Computed values

According to DD-PBE0 on HSE06 geometries, the Fe_{Ga}–S_{O} pair in β-Ga2O3 (C2/m, #12) (charge 0, spin 5/2, on the O site with 3 Ga at a mean 1.91 Å and the Ga site with 6 O at a mean 2.00 Å, about C1 symmetry, nucleus: Ga with 4 O at 1.83 to 1.86 Å, 3.35 Å from the atom with the most spin) has a ⁶⁹Ga quadrupolar coupling constant C_Q of -14.7 MHz and a N↑ − N↓ in the atom's Voronoi cell of 0.005 electrons.
At the HSE06 level, the Sn_{Ga}–F_{i} pair in wurtzite GaN (P6_3mc, #186) (charge +1, spin 1/2, about C1 symmetry, nucleus: Ga with 4 N at 1.92 to 1.97 Å, 1.94 Å from the atom with the most spin) shows a ⁶⁹Ga quadrupolar coupling constant C_Q of -16.3 MHz, an asymmetry of the EFG tensor of 0.76, a N↑ − N↓ in the atom's Voronoi cell of -0.007 electrons, a PAW-sphere s spin population of the atom of -0.004 electrons, a local p-channel spin population (PAW-sphere projection) of -0.010 electrons and a d contribution to the site's PAW-sphere spin magnetisation of 0.004 electrons.